Calculated properties

When the (110) surface of Al₅Co₂Ni₂Pt [P4/mmm, No. 123] (8.0-Å-thick slab) is calculated with optB88-vdW (remark: doubtful: it includes the strain energy of another functional's geometry), the surface energy γ is 1.85 J/m^2.
We ran r²SCAN on neutral antisite Ge on the vanadium sublattice in GeO₈SrV₂ [P3̄, No. 147] (periodic cell with 36 atoms) and found that its average displacement of first-nearest-neighbor atoms away from the defect site is 0.026 angstrom and its maximum host-atom displacement is 0.077 angstrom.
When the (100) surface of Cu₂GaLa₂ [Immm, No. 71] (6.4-Å-thick slab) is calculated with EV93, the density of states within about 0.2 eV of the Fermi energy is 0.852 states/eV per atom.
We ran mTASK on IrAl3 [P63/mmc] and found that its density of states within about 0.4 eV of the Fermi energy is 0.151 states/eV per atom.
We ran HSE on an In dopant on a Ni site in IrNiO₆Sr₃ [R3̄c, No. 167] (sublattice concentration 1/4) (remark: doubtful) and found that its calculated widest gap in the density of states around EF is 1.794 eV, its calculated gap between the highest occupied and lowest unoccupied levels is 0.319 eV, its total magnetic moment per cell is 3 μ_B and its maximum spin magnetic moment on a single atom is 1.694 μ_B.
We ran r2SCAN+rVV10 on a Ru dopant on a Fe site (site 1 of 4) in Fe₄Mn₃ [R3m, No. 160] (25% Ru-doped) (remark: not the ground state) and found that its spin polarization ratio near the Fermi energy is -24.54 %, its total magnetic moment per cell is 19.15 μ_B and its maximum spin magnetic moment on a single atom is 3.597 μ_B.
We ran r²SCAN on Ag₇Cu₂ [R3̄, No. 148] and found that its E_f is 0.08 eV per atom.
We ran r²SCAN on the (100) surface of Pb₅STe₄ [C2/m, No. 12] (12.9-Å-thick slab) and found that its surface energy γ is 0.29 J/m^2.
We ran HSE on the (100) surface of BiCuO₃ [Pnma, No. 62] (9.9-Å-thick slab) and found that its calculated Eg is 0.00 eV.
We ran PET-OMat-S (machine-learned potential) on Si substituting for N (site 1 of 5) in InAl5N5As [P3m1] (1 in 15) and found that its substitution energy is 4.46 eV.
When the (110) surface of NbO₄W [I4₁md, No. 109] (9.8-Å-thick slab) is calculated with GGA-PBEsol, the calculated Eg is 0.00 eV.
When the (11-20) surface of PdAg5Sn2 [P3m1] (4.6 Å film) is calculated with HSE, the WF is 4.34 eV.
We ran HSE03 on the (101̄0) surface of Bi₂La₃Se [P3̄m1, No. 164] (11.7-Å-thick slab) and found that its WF is 3.12 eV.
We ran HSE on AgCl₆Cs₂Pb [I4/mmm, No. 139] and found that its density of states within about 0.4 eV of the Fermi energy is 0.123 states/eV per atom.
In the lab, undoped Ge2In2O7 (C2/m) shows a band gap of 4.43 eV. We ran DD-PBE0 on a Te dopant on a Ge site in monoclinic Ge₂In₂O₇ (sublattice concentration 1/6) and found that its calculated widest gap in the density of states around EF is 3.549 eV and its calculated gap between the highest occupied and lowest unoccupied levels is 3.549 eV.
We ran BLYP on a C dopant on a N site in CsH₂N [P1, No. 1] (sublattice concentration 1/8) and found that its total magnetic moment per cell is 1 μ_B and its maximum spin magnetic moment on a single atom is 0.727 μ_B.